DFT results

LiGaGe2Si5As2 [P3m1]; r2SCAN+rVV10; volumetric mass density: 3.66 g/cm^3; energy above the convex hull of competing phases: 49 meV per atom; cohesive energy E_c: 4.06 eV/atom
BeSiO3 [Ibam]; r2SCAN; volumetric mass density: 2.69 g/cm^3; energy above the convex hull of competing phases: 28 meV per atom; cohesive energy E_c: 6.38 eV/atom
BiInO2 [P63/mmc]; r2SCAN+rVV10; volumetric mass density: 8.90 g/cm^3; energy above the convex hull of competing phases: 59 meV per atom; cohesive energy E_c: 4.14 eV/atom; electronic density of states at the Fermi level N(E_F): 0.13 per eV per atom
Rb2MgCl4 [Pnma]; r2SCAN; volumetric mass density: 2.11 g/cm^3; energy above the convex hull of competing phases: 43 meV per atom; cohesive energy E_c: 3.40 eV/atom
Hf6Te2S [P-3m1]; r2SCAN; volumetric mass density: 11.41 g/cm^3; energy above the convex hull of competing phases: 86 meV per atom; cohesive energy E_c: 5.81 eV/atom; electronic density of states at the Fermi level N(E_F): 0.29 per eV per atom
Cd3Te2S [P31m]; r2SCAN; volumetric mass density: 5.47 g/cm^3; energy above the convex hull of competing phases: 31 meV per atom; cohesive energy E_c: 2.40 eV/atom
RePt2 [P63/mmc]; r2SCAN; volumetric mass density: 21.23 g/cm^3; energy above the convex hull of competing phases: 78 meV per atom; cohesive energy E_c: 6.39 eV/atom; electronic density of states at the Fermi level N(E_F): 0.88 per eV per atom
Ca2RuPdH6 [Fm-3m]; r2SCAN; volumetric mass density: 4.92 g/cm^3; energy above the convex hull of competing phases: 46 meV per atom; cohesive energy E_c: 3.45 eV/atom